Simulation summary

HSE06 ΔSCF on r²SCAN geometries gives N on O's site next to interstitial Cu in monoclinic HfO2 (space group P21/c) (charge +2, on the O site with 3 Hf at 2.04 to 2.14 Å, atom: Cu with 1 N at 1.84 Å, 3 O at 1.84 to 1.89 Å and 2 Hf at 2.56 Å, part of the defect) (remark: such values missed their lab check, which had only other elements) a Cu 2p core-level shift with respect to Cu_Hf in the -3 charge state of 6.39 eV.